DFT results

r2SCAN+rVV10 shifted to the HSE06 gap run on orthorhombic (NH4)3Ta2(NH)3Cl7 (Cmcm) finished: onset of direct absorption at 1 per μm = 3.36 eV, calculated onset above band gap = 0.04 eV, onset of direct absorption at 10 per μm = 3.73 eV, direct absorption at 589 nm = 0.00 per μm, efficiency of an ideal solar cell 0.5 μm thick by direct absorption = 1.9 %
r2SCAN meta-GGA run on monoclinic La11Co5In (C2/m) finished: nearest neighbours (La–Co) = 2.43 Å, nearest neighbours (La–In) = 3.48 Å